{"formula": "InAl3As4", "sg": "P-43m", "case": "Hf on In's site, an ordered alloy", "xc": "HSE06", "remark": "this method missed its lab check on levels", "zero-phonon line (ZPL) for hole capture at q = 0 [eV]": 1.68, "Franck-Condon shift d_FC for capture of a hole by a center of charge 0 [eV]": 0.12, "E_em (radiative h⁺ capture, initial charge 0) [eV]": 1.56, "FWHM at 300 K of the luminescence from hole capture by a centre of charge 0 [eV]": 0.18}
{"formula": "B4C", "sg": "Cm", "case": "Mn at an interstitial site", "xc": "r²SCAN with HSE06 band edges", "remark": "a lower state may be missing", "zero-phonon line energy E_ZPL for capture of an electron by the defect with charge +1 [eV]": 1.98, "relaxation energy for electron capture in charge state +1 [eV]": 0.18, "⟨ħω⟩ (e⁻ capture, initial q = +1) [meV]": 88, "S (Huang–Rhys, lower bound) for e⁻ capture at q = +1": 2.1, "classical activation energy for non-radiative electron capture by a centre of charge +1 [eV]": 4.50, "luminescence band width at 300 K for capture of an electron by the defect with charge +1 [eV]": 0.31}
{"formula": "luzonite Ga0.75Al0.25As", "sg": "P-43m", "case": "Ca atom occupying a Ga lattice site, an ordered alloy", "xc": "HSE06", "remark": "not checked against measurements", "zero-phonon line energy E_ZPL for capture of an electron by the defect with charge 0 [eV]": 1.50}